In3RhIrTi3 (#174), neutral V(Ti), 24-atom cell; r²SCAN; electronic DOS in a window of about ±0.4 eV centered on the Fermi energy: 0.569 states/eV per atom
SnSc3N2 (#194); HSE06; electronic DOS in a window of about ±0.4 eV centered on the Fermi energy: 0.197 states/eV per atom
LaPtSi2 (C2/c), Ge substituting for Si (3-fold site), 1 in 16; PBEsol; electronic DOS in a window of about ±0.4 eV centered on the Fermi energy: 0.369 states/eV per atom
Ga2Ni9As (#123); r²SCAN; electronic DOS in a window of about ±0.4 eV centered on the Fermi energy: 0.630 states/eV per atom; DOS spin polarization near EF: -31.22 %; maximum site-projected spin moment: 0.342 μ_B
Rh6Fe2B (#225); PBEsol; electronic DOS in a window of about ±0.4 eV centered on the Fermi energy: 0.915 states/eV per atom; DOS spin polarization near EF: -6.38 %; maximum site-projected spin moment: 3.283 μ_B
rock-salt indium(III) phosphide, Cl(P), 1 in 16; PBEsol; electronic DOS in a window of about ±0.4 eV centered on the Fermi energy: 0.434 states/eV per atom
GaPt6Ti (#123), neutral V(Pt) (next to 8 Pt and 4 Ti), 32-atom cell; HLE17; electronic DOS in a window of about ±0.4 eV centered on the Fermi energy: 0.501 states/eV per atom
Ta2TiHfSe8 (#2); r²SCAN+rVV10; electronic DOS in a window of about ±0.4 eV centered on the Fermi energy: 0.422 states/eV per atom; ΔE_mix vs. C2/m TiTaSe4 and C2/m HfTaSe4: 2.167 meV atom⁻¹
RhMoP (#62), neutral V(Rh), 24-atom cell; r²SCAN+SOC; electronic DOS in a window of about ±0.4 eV centered on the Fermi energy: 0.518 states/eV per atom
Zn2AgMg (#119), neutral Ag(Mg), 32-atom cell; HSE06; electronic DOS in a window of about ±0.4 eV centered on the Fermi energy: 0.199 states/eV per atom
Fe7CoB4 (Amm2), neutral Co-on-B antisite, 36-atom cell; r²SCAN+rVV10; electronic DOS in a window of about ±0.4 eV centered on the Fermi energy: 0.499 states/eV per atom; DOS spin polarization near EF: -41.92 %; cell spin magnetic moment: 55.28 μ_B; maximum site-projected spin moment: 2.713 μ_B
Mn3P (#82); HSE06; electronic DOS in a window of about ±0.4 eV centered on the Fermi energy: 0.341 states/eV per atom; DOS spin polarization near EF: -6.88 %; maximum site-projected spin moment: 3.284 μ_B
ordered YTe0.5Se0.5 (#160), P(Se), 1 in 7; MS-B86bl; electronic DOS in a window of about ±0.4 eV centered on the Fermi energy: 0.284 states/eV per atom
CuCaSrGe2Si (#69); MS1; electronic DOS in a window of about ±0.4 eV centered on the Fermi energy: 0.212 states/eV per atom
Bi3SnSc8 (#107); GAM; electronic DOS in a window of about ±0.4 eV centered on the Fermi energy: 0.893 states/eV per atom
Al2GaY8 (#2); HSE06; electronic DOS in a window of about ±0.4 eV centered on the Fermi energy: 0.772 states/eV per atom
Mo2W4NbTa (#115); rev-vdW-DF2; electronic DOS in a window of about ±0.4 eV centered on the Fermi energy: 0.445 states/eV per atom
InRh4Ca2Sb3 (#115), neutral V(Rh) (site 2 of 3), 30-atom cell; vdW-DF-C09; electronic DOS in a window of about ±0.4 eV centered on the Fermi energy: 0.595 states/eV per atom
FeYC (#131), neutral V(C), 24-atom cell; HSE06; electronic DOS in a window of about ±0.4 eV centered on the Fermi energy: 0.342 states/eV per atom; DOS spin polarization near EF: -29.27 %; cell spin magnetic moment: 19.21 μ_B; maximum site-projected spin moment: 2.939 μ_B
Ga3Zr5O (#193); r²SCAN+SOC; electronic DOS in a window of about ±0.4 eV centered on the Fermi energy: 0.552 states/eV per atom
HgCs (#2); optPBE-vdW; electronic DOS in a window of about ±0.4 eV centered on the Fermi energy: 0.725 states/eV per atom
SnSi8C (#8); HSE06; electronic DOS in a window of about ±0.4 eV centered on the Fermi energy: 0.097 states/eV per atom
Sn3Si4C3 (#1), neutral O(i), 30-atom cell; r²SCAN; electronic DOS in a window of about ±0.4 eV centered on the Fermi energy: 0.148 states/eV per atom
Sn3Rh4Ca2Sb (#115), neutral V(Sn) (4-fold site), 30-atom cell; MVS; electronic DOS in a window of about ±0.4 eV centered on the Fermi energy: 0.501 states/eV per atom